- triclinic NaBa2CaH7 in No. 1: DFT-r2SCAN total magnetic moment per atom 0.00 μ_B/atom
- tetragonal GaAlTe5 in No. 82: r²SCAN+rVV10 total magnetic moment per atom 0.00 μ_B/atom
- trigonal Ni2GaSb2 in No. 164: DFT-r2SCAN total magnetic moment per atom 0.00 μ_B/atom
- monoclinic Be4P6N12S in No. 8: DFT-r2SCAN total magnetic moment per atom 0.00 μ_B/atom
- orthorhombic LaBSe3 in No. 33: r²SCAN+rVV10 total magnetic moment per atom 0.00 μ_B/atom
- tetragonal KLiZnO2 in No. 119: DFT-r2SCAN total magnetic moment per atom 0.00 μ_B/atom
- rhombohedral Ba3NiPd in No. 160: r²SCAN+rVV10 total magnetic moment per atom 0.12 μ_B/atom
- CePa3 in Pm-3m: DFT-PBE total magnetic moment per atom 0.00 μ_B/atom
- cubic SrRhGa in No. 198: r²SCAN+rVV10 total magnetic moment per atom 0.00 μ_B/atom
- tetragonal TiF4 (titanium tetrafluoride) in No. 139: DFT-r2SCAN total magnetic moment per atom 0.00 μ_B/atom
- trigonal PbThI6 in No. 163: DFT-r2SCAN total magnetic moment per atom 0.00 μ_B/atom
- PbTi(BO3)2 in R-3: r²SCAN+rVV10 total magnetic moment per atom 0.00 μ_B/atom
- Ba2SiTe4 in P21/m: r²SCAN+rVV10 total magnetic moment per atom 0.00 μ_B/atom
- hexagonal PbAs2O6 in No. 193: DFT-r2SCAN total magnetic moment per atom 0.00 μ_B/atom
- cubic KBaPt4 in No. 216: r²SCAN+rVV10 total magnetic moment per atom 0.00 μ_B/atom
- Ni3Be in Pm-3m: DFT-PBE total magnetic moment per atom 0.31 μ_B/atom
- monoclinic YNb3N6 in No. 5: DFT-r2SCAN total magnetic moment per atom 0.00 μ_B/atom
- orthorhombic HoNiGa4 in No. 63: DFT-r2SCAN (remark: 4f moments left out) total magnetic moment per atom 0.00 μ_B/atom
- cubic Ir6Ga2B in No. 225: DFT-r2SCAN total magnetic moment per atom 0.00 μ_B/atom
- Nb3Ru in P4/mmm: DFT-r2SCAN total magnetic moment per atom 0.00 μ_B/atom
- monoclinic gadolinium oxide in No. 12: DFT-r2SCAN (remark: the magnetic order is undecided) total magnetic moment per atom 0.00 μ_B/atom
- monoclinic BaIn2GeTe6 in No. 12: r²SCAN+rVV10 total magnetic moment per atom 0.00 μ_B/atom
- ThInPo in Pnma: DFT-r2SCAN total magnetic moment per atom 0.00 μ_B/atom
- monoclinic Ni3ZnB2 in No. 12: DFT-r2SCAN total magnetic moment per atom 0.00 μ_B/atom
- orthorhombic LaTaON2 (lanthanum tantalum oxynitride) in No. 69: r²SCAN+rVV10 total magnetic moment per atom 0.00 μ_B/atom
- orthorhombic GeO2 (germanium dioxide) in No. 59: HSE06+D3 total magnetic moment per atom 0.00 μ_B/atom
- tetragonal K2Cu3Se3 in No. 129: DFT-PBE total magnetic moment per atom 0.00 μ_B/atom
- hexagonal Nb5Ge3: DFT-r2SCAN total magnetic moment per atom 0.00 μ_B/atom
- orthorhombic BaLaYMgPo5 in No. 36: r²SCAN+rVV10 total magnetic moment per atom 0.00 μ_B/atom
- cubic ZrSBr in No. 216: DFT-r2SCAN total magnetic moment per atom 0.00 μ_B/atom
- BaAcAl6 in Amm2: DFT-r2SCAN total magnetic moment per atom 0.00 μ_B/atom
- CsAuF6 in P3m1: DFT-r2SCAN total magnetic moment per atom 0.00 μ_B/atom